r²SCAN gives a free-standing 2D crystal of CNb₂S₂ (uniaxial ε = +2% along the shortest lattice translation) a density of states N(E) averaged over approximately E_F ± 0.2 eV of 0.283 states/eV per atom.

PBE0 predicts that Sn2CSi5 (Cmm2) (-3% uniaxial strain along [100], other dimensions held) has a calculated band-gap energy of 0.00 eV.